First-principles data

bare Ru(0001) slab, tetrakis(tert-butoxo)hafnium adsorbed on a full inhibitor layer of acetic acid (bound by AcOH → C2H3O2* + ½ H2; 7.6 per nm²), 1.57 nm² cell, gas at 10 Pa by transition-state theory on optB88-vdW//r2SCAN+rVV10 (remark: not checked against measurements; with estimated vibrations) -> lg θeq for molecular adsorption at 250 °C, with no reactions considered -8.1
bare monoclinic HfO2(-111) slab, one impact of a neutral 50 eV Ar atom, incident along the normal, on a line that passes 0.80 Å from O 1.2 Å below the top and 1.59 Å from Hf 1.2 Å below the top, slab at 0 K by PBEsol on r2SCAN geometries (remark: not checked against measurements; one trajectory, not a mean) -> lasting energy change (of the relaxed slab holding the Ar and whatever left it, at rest, over the untouched slab and the free projectile) 4.83 eV
α-cristobalite SiO2(101) surface with 4.9 NH2/nm², band of the skeletal bend at N bonded to two C and Hf (mixed with the skeletal bend at Hf bonded to five N; the higher in wavenumber of 2 such; 2 modes per cell) at the reacting site after the step N-H* + Hf(NEtMe)4 → N-Hf(NEtMe)3* + HNEtMe, 1.6 nm² cell by r2SCAN+rVV10 (remark: one of several forms of this termination; the product may have lower forms) -> relative weight of the specified vibration in the band 45 %
underdense amorphous InGaZnO4 of density 4.75 g/cm³, O atom (neighbours Ga at 1.81 Å (which has 3 O), Zn at 1.91 Å (4 O), In at 2.08 Å (5 O); 3.01 Å from the defect) at an O vacancy (charge +1; the missing O was bonded to 1 In and 2 Ga; nearest metals In at 1.8 Å, Ga at 1.8 Å, Ga at 2.8 Å, Ga at 3.2 Å and Zn at 3.6 Å) by r²SCAN (remark: a learned potential made the glass; this form is never the stable one in HSE06) -> s-like net spin within the atom's PAW radius 0.004 electrons, spin-up minus spin-down p occupancy of the atom's PAW sphere 0.050 electrons
gas-phase reaction SiI(NMe2)3 → SiI(NMe2)2 + NMe2 by CCSD(T)//PBE0-D3(BJ) (remark: not checked against measurements) -> enthalpy of bond dissociation at 298 K 402.2 kJ/mol
O-decorated Σ5 (210)[001] symmetric tilt GB in face-centred cubic Rh, 1.24 solute atoms per nm² by r²SCAN (remark: this method missed its lab check) -> energy change on moving the solute from its most stable bulk Rh site to the most stable segregation site (negative if bound) -1.50 eV
C49 hafnium disilicide, (010) top surface, current in that plane and perpendicular to [001], single crystal with fully diffuse surfaces by r2SCAN + a Boltzmann size-effect model (remark: not checked against measurements; its bulk resistivity comes from a calculation that missed its lab check) -> electrical resistivity at T = 295 K for a square cross-section interconnect line with 5 nm width 53.4 μΩ-cm, electrical resistivity at T = 295 K for a square cross-section interconnect line with 10 nm width 33.7 μΩ-cm, electrical resistivity at T = 295 K for a square cross-section interconnect line with 20 nm width 23.5 μΩ-cm
an adlayer of atomic Cl on Mo/Si-terminated tetragonal MoSi2(110), 1.25 nm² cell by r2SCAN+rVV10//rev-vdW-DF2 (remark: not checked against measurements; at best metastable in rev-vdW-DF2) -> average formation energy per adsorbate with respect to Cl2 gas, 12.8 adsorbates/nm² -1.37 eV